Simulation summary

Within rev-vdW-DF2//r2SCAN+rVV10, the reaction Hf(NMe2)4 → HfC8H24N4(H)* (in which the surface's O-H bond parts, with what it took from the surface in brackets; Hf(NMe2)4 = tetrakis(dimethylamido)hafnium) at a full inhibitor layer of iodoethane (bound by EtI → C2H5* + I*; 1.7 per nm²) on amorphous HfO2 with 6.7 OH per nm² (1.19 nm² cell) (remark: not checked against measurements; one patch of a glass that a learned potential made; other bonds change too) is found to have a reaction energy from the separated reactants to the adsorbed products of -1.80 eV. Within ωB97M-V//r2SCAN+rVV10, the reaction N-H* + Mo(NtBu)2(NMe2)2 → N-Mo(NtBu)2(NMe2)* + HNMe2 (Mo(NtBu)2(NMe2)2 = bis(tert-butylimido)bis(dimethylamido)molybdenum) at a full inhibitor layer of acetic acid (bound by AcOH + NH2* → C2H3O2* + NH3; 4.3 per nm²), less one molecule per cell, on a-Si3N4 with 4.3 NH2/nm² and 4.3 NH/nm² (1.16 nm² of surface per supercell) (remark: not checked against measurements; its edge-sharing tetrahedra may be unusually reactive; one patch of a glass that a learned potential made; the slab has a lower form) is found to have a reaction energy from the separated reactants to the adsorbed products of 0.05 eV.